Simulation summary

LiBeNbO3 (P3m1, #156) | r²SCAN | volume: 9 A^3/atom
Al2SnSe4 (Cccm, #66) | r2SCAN+rVV10 | Wulff-shape surface energy Σγ_hkl A_hkl/ΣA_hkl: 0.31 J/m^2 | largest {hkl} Wulff area fraction: 27 % | flatness of the minimum-surface-energy crystal shape: 1.05 | equilibrium crystal shape (ECS) elongation: 2.22 | equilibrium crystal shape (ECS) sphericity Ψ: 0.85 | E_form (5 nm NP): -0.761 eV atom⁻¹
Fe2ZrSi (Fm-3m), (331) surface, no spin | r²SCAN | surface formation energy: 2.7 J/m^2
NaCa3CeV3O13(010) slab (P-1, #2), on: anion | r2SCAN+U | H adsorption energy at an anion site: -1.05 eV
LiAs5O12 (Pm, #6) | r2SCAN+rVV10 | compression modulus: 83 GPa
K2Au (P6_3/mmc, #194) | HSE | theoretical bandgap: 0.0 eV
Ge7Si3O20 (Cmmm, #65) | r²SCAN | compression modulus: 269 GPa
CsSnGeSiP3 (C2/m) | r2SCAN+rVV10 | shear elastic modulus: 14 GPa | elastic modulus (E): 35 GPa
BiSbSiO6 (P312, #149) | r²SCAN | formation energy from the elements: -1.9 eV atom⁻¹
HfTi2AlN (Cmcm, #63) | r²SCAN | shear elastic modulus: 115 GPa | elastic modulus (E): 276 GPa
ZrRuTe(013) slab (Pnma, #62) | r²SCAN | surface formation energy: 1.1 J/m^2
Nb2MoGe (P4_2/mmc, #131), compare: mixture | BEEF-vdW against the same mixture relaxed again | E(compound) − E(competing-phase mixture) in BEEF-vdW: 60 meV/atom
NdUO4 (I41/amd) | r²SCAN (remark: 4f moments left out) | magnetization M: 0.2 Bohr magnetons per atom
MnAlAs2 (P3m1, #156) | r²SCAN | volume: 21 A^3/atom
Ba23Sr6ZnO30 (P1, #1) | PBE0 | magnetization M: 0.0 Bohr magnetons per atom
Ba4Hf2Nb4O13(001) slab (I4/mmm, #139) | r²SCAN | surface formation energy: 0.6 J/m^2
CuZn2GaTe4 (P222_1, #17) | HSE | theoretical Eg (direct): 1.43 eV
EuB2O4 (P21/c), neutral B vacancy, B-rich | r²SCAN | formation enthalpy: 0.1 eV
PbCu15Zn8GaSn7S32 (P1), compare: mixture | RPBE against the same mixture relaxed again | RPBE formation energy with respect to the mixture of competing phases: 23 meV/atom
CaLa4O6(131) slab (C2/m, #12) | r²SCAN | vacuum work function: 2.9 eV
AgCuMgSiTe4 (I-4, #82) | HSE | theoretical Eg (direct): 1.78 eV
NaNbMo2S6 (P-3) | r2SCAN+rVV10 | shear elastic modulus: 37 GPa | elastic modulus (E): 93 GPa
TaNi4IrCuTe2 (C2/m, #12) | r²SCAN | shear elastic modulus: 56 GPa | elastic modulus (E): 145 GPa
Ir4Zn2GaSi (R-3m, #166) | r²SCAN | formation energy from the elements: -0.5 eV atom⁻¹
RbAsF6 (rubidium hexafluoroarsenate) (R-3m, #166) | r²SCAN | magnetization M: 0.0 Bohr magnetons per atom
PbZnO2 (P3121) | r²SCAN | magnetization M: 0.0 Bohr magnetons per atom
AlGeTaO6 (P4_2nm, #102) | r²SCAN | magnetization M: 0.0 Bohr magnetons per atom
ThZr2(30-31) slab (P6/mmm, #191) | r2SCAN+rVV10 (remark: perhaps lowered by a distortion) | surface formation energy: 1.7 J/m^2
PbLa2Se4 (I-42d) | r2SCAN+rVV10 | shear elastic modulus: 29 GPa | elastic modulus (E): 76 GPa
TaCoZn2 (F-43m, #216) | r²SCAN | density: 11.37 g cm⁻³ | atomisation energy per atom: 3.92 eV atom⁻¹ | DOS at EF: 0.054 per eV per atom
Al2SiO (R-3m, #166) | r²SCAN | compression modulus: 78 GPa
Cu19O10 (P2/m, #10) | r2SCAN+U+rVV10 | formation energy from the elements: -0.6 eV atom⁻¹